Computed values

V_O–H complex with a single H in a-InGaZnO4 (quenched at 270 K/ps), charge +1, with H bonded to Ga at 1.80 Å, In at 1.96 Å, and 2.54 Å from the nearest O
functional: DFT (r2SCAN)
remark: a learned potential made the glass; this method's wavenumbers just missed their lab check
wavenumber of the stiffest harmonic H mode: 1340 1/cm
Bader charge of H: -0.47 e